Simulation summary

We ran PBEsol ΔSCF on r2SCAN+rVV10 geometries on a Fe atom (in C4FeO4; bonded to 4 C, and to O of the surface) of the adsorbed product of the step Fe(CO)5 → Fe(CO)4* + CO on (101) surface of α-cristobalite SiO2 with a single-silanol density of 4.9 nm⁻² (coverage 0.61 per nm²) (remark: not checked against measurements; the product may have lower forms; less sure, as electrons probably drifted into a level that the hole pulls down; less sure for a transition metal in a compound) and found that its core-level Fe 2p3/2 binding-energy shift (relative to Fe bonded to 5 C in gaseous Fe(CO)5) is -1.49 eV.